First-principles data

- hexagonal Zr3Ti3Si2P (P-62m, No. 189): PBEsol phonon-limited resistivity at 300 K 34 μΩ cm
- LuNi2Si2 (I4/mmm), +2% uniaxial strain along [100]: HSE06 calculated band gap 0.0 eV
- orthorhombic TaIrZn (Imm2, No. 44): r²SCAN+rVV10 (remark: doubtful: it includes the strain energy of another functional's geometry) formation energy -0.4 eV/atom
- monoclinic Al7InO12 (Pm, No. 6): PBEsol (remark: doubtful) hole mass (harmonic mean over directions) 3.243 m_e
- cubic TiMnRhGe (F-43m, No. 216): MACE-MPA-0 (machine-learned potential) bulk modulus 172 GPa
- orthorhombic Ti3NbC2N2 (Pmm2, No. 25): PET-OMat-S (machine-learned potential) (remark: without LO-TO splitting) highest zone-center phonon frequency 570 cm-1
- tetragonal Nb3Mo2Rh (P4/mmm, No. 123): PBEsol volume 16 Å³/atom
- tetragonal AgIn5 (P4/mmm, No. 123): vdW-DF3-opt2 volume 25 Å³/atom